Q: What does HSE give for rhombohedral BiLaTe3 in R-3m?
A: The calculated E_g^dir is 1.23 eV.

Task: estimate the PBEsol+DMFT at 600 K with a fixed double counting result for tetragonal Fe2B in I4/mcm (double counting: fixed, kelvin: 600).
Answer: magnetic-ion character at the poorer band edge in DMFT, set to 0 if gapless or if a wide band determines the gap 0.0 %

Q: What does r2SCAN+rVV10 give for orthorhombic VTiKO5 in Pmn2_1?
A: The net magnetic moment μ is 0.00 μ_B/atom.

Task: estimate the r²SCAN result for β-GaO(OH) in Pmn21.
Answer: calculated E_g^dir 4.10 eV
Measurements on GaO(OH) (α, orthorhombic, Pnma) find an optical gap of 5.27 eV (direct allowed, sol-gel film on quartz annealed at 300 C, UV-VIS absorption).